{"compound": "Cs4BiSbCl12", "space_group": "I41/amd, #141", "system": "T/K = 300", "method": "r²SCAN+rVV10", "size of cubic forces relative to harmonic forces in per cent for classical thermal motion": 24, "percentage of the inverse lifetime of heat-carrying phonons due to four-phonon collisions": 12, "percent of lattice heat conduction due to interband phonon tunneling": 37}